Simulation summary

ordered TiS0.75Se0.25Te [P3m1, #156]
functional: r²SCAN+rVV10
D_calc: 5.126 g/cm^3
⟨dNN⟩: 2.631 Å
a: 3.542 Å
lattice parameter c: 26.15 Å
mean distance d_avg of the 6 nearest atoms from the Ti site: 2.638 Å